First-principles data

SrBe$_{2}$As$_{2}$ (Pnma, orthorhombic) | r²SCAN | atomic volume 18.3 Å³ per atom
Cs$_{2}$V$_{3}$Sn$_{2}$Sb$_{3}$ (R$\bar{3}$m, rhombohedral) | r2SCAN+rVV10 | atomic volume 28.1 Å³ per atom
Ni$_{23}$RuO$_{24}$ (P$\bar{3}$m1, trigonal) | r2SCAN+U | atomic volume 9.2 Å³ per atom
ordered Mg$_{0.25}$Cd$_{0.25}$Zn$_{0.5}$Te$_{0.5}$Se$_{0.5}$ (P2$_{1}$2$_{1}$2, orthorhombic) | r²SCAN | atomic volume 28.1 Å³ per atom